Simulation summary

According to r2SCAN+U and HSE06, CoV5O12 (space group P1) has a largest shear thickness coupling k2 of 2.6 %, a largest clamped film e31f of 0.42 C/m² and a largest harvesting figure of 1.4 GPa.
According to r2SCAN, BaMgTe2O7 (space group Ama2) has a largest shear thickness coupling k2 of 1.2 %, a largest clamped film e31f of 0.47 C/m² and a largest harvesting figure of 1.3 GPa.
According to r2SCAN+rVV10 and r2SCAN, TlNbOBr₄ (space group C2) has a largest shear thickness coupling k2 of 3.9 %, a largest clamped film e31f of 0.26 C/m² and a largest harvesting figure of 1.0 GPa.
At the r2SCAN+rVV10 and r2SCAN level, SnGeSe₄ (space group P4̄2c) shows a largest shear thickness coupling k2 of 0.4 %, a largest clamped film e31f of 0.11 C/m² and a largest harvesting figure of 0.13 GPa.
According to r2SCAN, half-Heusler HfIrSb has a largest shear thickness coupling k2 of 0.2 %, a largest clamped film e31f of 0.21 C/m² and a largest harvesting figure of 0.24 GPa.
At the r2SCAN level, CaY₂HfO₆ (space group R3) shows a largest shear thickness coupling k2 of 0.7 %, a largest clamped film e31f of 0.21 C/m² and a largest harvesting figure of 0.35 GPa.
According to r2SCAN, SrAg₂SiSeS₃ (space group P1) has a largest shear thickness coupling k2 of 4.2 %, a largest clamped film e31f of 0.40 C/m² and a largest harvesting figure of 1.3 GPa.
According to r2SCAN, Ca₅(BO₃)₃F (space group Cm) has a largest shear thickness coupling k2 of 3.8 %, a largest clamped film e31f of 0.43 C/m² and a largest harvesting figure of 2.3 GPa.
According to r2SCAN, Ba₅Ir₂O₉ (space group P321) has a largest shear thickness coupling k2 of 0.0 %, a largest clamped film e31f of 0.06 C/m² and a largest harvesting figure of 0.03 GPa.
According to r2SCAN, Ca2GaAlO5 (space group Ima2) has a largest shear thickness coupling k2 of 3.7 %, a largest clamped film e31f of 0.89 C/m² and a largest harvesting figure of 6.1 GPa.
According to r2SCAN, wurtzite GaP has a largest shear thickness coupling k2 of 0.1 %, a largest clamped film e31f of 0.07 C/m² and a largest harvesting figure of 0.1 GPa.
At the r2SCAN level, AgAlGeO₄ (space group I4̄) shows a largest shear thickness coupling k2 of 5.5 %, a largest clamped film e31f of 0.43 C/m² and a largest harvesting figure of 3.0 GPa.
At the r2SCAN+rVV10 and r2SCAN level, CdAlSbSe (space group R3m) shows a largest shear thickness coupling k2 of 0.2 %, a largest clamped film e31f of 0.10 C/m² and a largest harvesting figure of 0.1 GPa.
At the r2SCAN+rVV10 and r2SCAN level, Sb2TeSe2 (space group R3m) shows a largest shear thickness coupling k2 of 3.1 %, a largest clamped film e31f of 1.95 C/m² and a largest harvesting figure of 2.3 GPa.
At the r2SCAN level, IrNb3(PO4)6 (space group R3) shows a largest shear thickness coupling k2 of 0.5 %, a largest clamped film e31f of 0.17 C/m² and a largest harvesting figure of 0.29 GPa.
According to r2SCAN+U+rVV10 and HSE06, CoMnO₄ (space group Pmc2₁) has a largest shear thickness coupling k2 of 0.4 %, a largest clamped film e31f of 0.10 C/m² and a largest harvesting figure of 0.12 GPa.
At the r2SCAN+rVV10 and r2SCAN level, LaInGeS₄ (space group P2₁) shows a largest shear thickness coupling k2 of 2.4 %, a largest clamped film e31f of 0.30 C/m² and a largest harvesting figure of 0.55 GPa.
According to r2SCAN, SrCaZnP₂ (space group Cmc2₁) has a largest shear thickness coupling k2 of 9.7 %, a largest clamped film e31f of 0.91 C/m² and a largest harvesting figure of 6.2 GPa.
According to r2SCAN+U and HSE06, MnCr₂SnO₆ (space group R3) has a largest shear thickness coupling k2 of 2.6 %, a largest clamped film e31f of 0.56 C/m² and a largest harvesting figure of 3.1 GPa.
According to r2SCAN, MgBeSi₂P₄ (space group I4̄) has a largest shear thickness coupling k2 of 0.1 %, a largest clamped film e31f of 0.06 C/m² and a largest harvesting figure of 0 GPa.
According to r2SCAN, ZnSnAsP (space group Cc) has a largest shear thickness coupling k2 of 0.1 %, a largest clamped film e31f of 0.09 C/m² and a largest harvesting figure of 0.1 GPa.
According to r2SCAN+rVV10 and r2SCAN, Sr₂ZnAsP (space group Cmc2₁) has a largest shear thickness coupling k2 of 16.7 %, a largest clamped film e31f of 1.29 C/m² and a largest harvesting figure of 10.2 GPa.
At the r2SCAN level, GaAl₃N₄ (space group Pm) shows a largest shear thickness coupling k2 of 4.5 %, a largest clamped film e31f of 0.87 C/m² and a largest harvesting figure of 8.7 GPa.
According to r2SCAN, LiIO3 (space group Pna21) has a largest shear thickness coupling k2 of 45.3 %, a largest clamped film e31f of 0.73 C/m² and a largest harvesting figure of 6.1 GPa.
At the r2SCAN level, SrAlSiN₃ (space group P2₁) shows a largest shear thickness coupling k2 of 3.9 %, a largest clamped film e31f of 0.69 C/m² and a largest harvesting figure of 4.5 GPa.
At the r2SCAN+rVV10 and r2SCAN level, Ba₂Ag₂AsP (space group P6̄m2) shows a largest shear thickness coupling k2 of 0.0 %, a largest clamped film e31f of 0.05 C/m² and a largest harvesting figure of 0.02 GPa.
At the r2SCAN level, PKU-5 (Al4B6O15) shows a largest shear thickness coupling k2 of 0.8 %, a largest clamped film e31f of 0.20 C/m² and a largest harvesting figure of 0.9 GPa.
According to r2SCAN, Sr₃Ga₃SbSi₂O₁₄ (space group P321) has a largest shear thickness coupling k2 of 4.0 %, a largest clamped film e31f of 0.61 C/m² and a largest harvesting figure of 3.9 GPa.
According to r2SCAN+rVV10 and r2SCAN, Ba2OS (space group Pmn21) has a largest shear thickness coupling k2 of 7.8 %, a largest clamped film e31f of 0.76 C/m² and a largest harvesting figure of 4.6 GPa.
According to r2SCAN and HSE06, BaCrSeO₆ (space group C2) has a largest shear thickness coupling k2 of 8.8 %, a largest clamped film e31f of 0.82 C/m² and a largest harvesting figure of 5.2 GPa.
At the r2SCAN+U and HSE06 level, Ni₄TiGeO₈ (space group F4̄3m) shows a largest shear thickness coupling k2 of 0.0 %, a largest clamped film e31f of 0.03 C/m² and a largest harvesting figure of 0.01 GPa.
At the r2SCAN level, GaO (space group P4₁2₁2) shows a largest shear thickness coupling k2 of 0.2 %, a largest clamped film e31f of 0.12 C/m² and a largest harvesting figure of 0.2 GPa.